{"formula": "strontium silver gallium nitride (SrAgGaN)", "sg": "P4/nmm", "xc": "DFT-HSE06", "computed E_gap [eV]": 0.0}